underdense amorphous InGaZnO4 of density 5.53 g/cm³, O vacancy (charge +1; the missing O was bonded to 2 In, 1 Ga and 1 Zn; nearest metals Ga at 1.7 Å, Zn at 2.0 Å, In at 2.5 Å, In at 2.9 Å and Ga at 3.2 Å) by LAK on r²SCAN geometries (remark: not checked against measurements; a learned potential made the glass; this form is never the stable one in HSE06) -> rms width of the whole ESR spectrum from In, Ga and H hyperfine coupling 56.1 mT, residual In, Ga and H hyperfine-induced ESR width without the dominant nucleus (SD of the full spectrum about its centre) 10.0 mT, normalized participation ratio of the spin density (~170-atom cell) 0.051